Nb4CrMoB4 (space group P4/m)
functional: r2SCAN meta-GGA
DOS within ~0.2 eV of EF: 0.318 states/eV per atom
GH: 199.4 GPa
isotropic Young's modulus in the Voigt–Reuss–Hill (VRH) scheme: 480.6 GPa
second-order elastic constant C11: 546.1 GPa
second-order elastic constant C12: 121.4 GPa
second-order elastic constant C13: 151.2 GPa